r2SCAN predicts that Ta2Ni4Ir3Al6 (R-3m, #166) (spin polarisation off) has a formation energy of -0.65 eV/atom.
r2SCAN predicts that Y3Ge2Sb (Pmmn, #59) has a mean surface energy of the equilibrium shape of 0.68 J/m², a share of the equilibrium shape on its main form of face of 59 %, a flatness of the equilibrium shape of 1.42, an elongation of the equilibrium shape of 1.07, a sphericity of the equilibrium shape of 0.83 and a formation energy of a 5 nm particle of -0.908 eV per atom.
r2SCAN gives Ba3Cu2Sc2O5Se2 (I4/mmm, #139) a density of 5.93 g/cm³, an energy above competing phases of -9 meV/atom and a cohesive energy of 5.57 eV/atom.
r2SCAN+rVV10 predicts that ZnIn3Al3SnN8 (P1, #1) has a density of 5.84 g/cm³, an energy above competing phases of 19 meV/atom and a cohesive energy of 4.62 eV/atom.
r2SCAN+rVV10 predicts that the (101) face of Ag4PbMg2SnS8 (P-4, #81) has a surface energy of 0.54 J/m2.
r2SCAN predicts that TiZnSb (P4/nmm, #129) has a density of 6.72 g/cm³, a cohesive energy of 3.07 eV/atom and a states at Fermi level of 0.72 per eV per atom.
r2SCAN+rVV10 predicts that VS2 (P-62c) has a largest atomic moment of 0.92 μB, a magnetisation of 0.00 T and a lead of parallel spins over the best other order of -2 meV per magnetic atom.
r2SCANh predicts that Mo2O3 (R-3c, #167) has a volume of 10.7 Å³/atom.
r2SCAN predicts that CuMg4V3O12 (I-42d, #122) has a net magnetic moment of 0.00 μB/atom.
r2SCAN gives the (100) face of MgZnInIrTeO8 (P2_1, #4) a surface energy of 0.47 J/m2.
r2SCAN gives the (11-20) face of TiBeP (P6_3/mmc, #194) a surface energy of 0.99 J/m2.
r2SCAN gives BaRh6SiAs3 (P-6m2, #187) a net magnetic moment of 0.00 μB/atom.
r2SCAN+rVV10 predicts that Bi7Te8Se2Cl2 (R-3m, #166) has a shear modulus of 11 GPa and a Young's modulus of 30 GPa.
r2SCAN predicts that the (211) face of Re25Ge4 (I-43m, #217) has a surface energy of 2.87 J/m2.
r2SCAN+rVV10 gives Cs5Y4O8 (R-3m, #166) a shear modulus of 11 GPa and a Young's modulus of 27 GPa.
r2SCAN gives CuPt2Ru2IrO12 (Cmmm, #65) a formation energy of -0.86 eV/atom.
r2SCAN gives the (001) face of Cu8Pt3IrTe7I8 (Cm, #8) (slab: large) an adsorption energy of H by r2SCAN of -0.20 eV, an adsorption energy of S by r2SCAN of 0.81 eV and an adsorption energy of H less that of S by r2SCAN of -1.01 eV.
r2SCAN gives the (010) face of SrLaZnNbO6 (P2_1, #4) a surface energy of 1.17 J/m2.
HSE06 gives CdZn3Sn4N8 (P1, #1) a computed least direct gap of 1.18 eV and a computed band gap with spin-orbit coupling of 1.18 eV.
r2SCAN gives CsW9N12 (P-62m, #189) a computed band gap of 0.00 eV.
r2SCAN predicts that Sc5Th2Zr3C4N6 (Cm) has a net magnetic moment of 0.00 μB/atom.
DD-r2SCANH with spin-orbit coupling predicts that Bi4Ti3O12 (Pc, #7) has an excess of the least direct gap over the band gap by DD-r2SCANH of 0.15 eV.
r2SCAN, with faces that a learned potential relaxed and DFT didn't gives TiTa3S6 (P6322) a formation energy of a 5 nm particle, from slabs that a learned potential relaxed and DFT didn't of -1.182 eV per atom.
HSE06 gives Ba4Sr2C9 (C2/m) a computed least direct gap of 0.87 eV and a computed band gap with spin-orbit coupling of 0.87 eV.
r2SCAN predicts that Y10AlGe5 (Amm2, #38) has a net magnetic moment of 0.00 μB/atom.
r2SCAN+rVV10 gives the (001) face of Mg2SnTe4 (I-4, #82) a surface energy of 0.44 J/m2.
HSE06 predicts that SrBe4O5 (P321, #150) has a computed least direct gap of 5.80 eV.
derived from HSE06, and from the study of self-trapping (r2SCAN, with the carrier's self-interaction removed), with any spin-orbit correction predicts that PbCl2-type BaI2 has a computed band gap, with any spin-orbit shift, less the depth of the self-trapped hole's level of 2.17 eV.
r2SCAN predicts that TiNbMoN3 (R3, #146) has a net magnetic moment of 0.00 μB/atom.
r2SCAN gives SrNb3Cl3F6 (C2/m, #12) a formation energy of -2.77 eV/atom.
r2SCAN gives KPdNb7O19 (Pc) a density of 5.11 g/cm³, an energy above competing phases of 39 meV/atom and a cohesive energy of 6.39 eV/atom.
r2SCAN gives 4H-AlN a formation energy of -1.62 eV/atom. Experiment gives AlN (wurtzite, P63mc) a formation enthalpy of -318.4 kJ/mol, or -1.65 eV/atom (300 K).